Formula	Symmetry	Case	Theory	Volume [Å³ per atom]
NbRuO4	Cmmm	-0.5% equibiaxial strain in (010)	GGA-PBEsol	10.9
NiPt2	Fm-3m	-	GGA-PBE	15.9
In2BAs3	P3m1	-	GGA-PBE	24.3
Fe3In2	R-3m	-0.5% biaxial strain in the (0001) plane	PET-OMat-S (machine-learned potential)	16.0